Calculations on La4AuTe3 in Cmmm with r2SCAN+rVV10 yield a mean Bader charge on lanthanum atoms of 1.54 e, a mean Bader charge on gold atoms of -1.91 e and a mean Bader charge on tellurium atoms of -1.41 e.

With r2SCAN+rVV10, we obtain for Fr4CmO4 in C2/m a mean Bader charge on francium atoms of 0.77 e, a ⟨q_Bader⟩(Cm) of 2.20 e and a mean Bader charge on oxygen atoms of -1.32 e.

With r2SCAN, we obtain for tetragonal La4RhIn3 in P4/mmm, No. 123 a mean Bader charge on lanthanum atoms of 1.19 e, a mean Bader charge on rhodium atoms of -1.54 e and a mean Bader charge on indium atoms of -1.08 e.

With r2SCAN, we obtain for tetragonal MgInAlS4 in I-4, No. 82 a mean Bader charge on magnesium atoms of 1.68 e, a mean Bader charge on indium atoms of 1.37 e, a mean Bader charge on aluminum atoms of 2.35 e and a mean Bader charge on sulfur atoms of -1.35 e.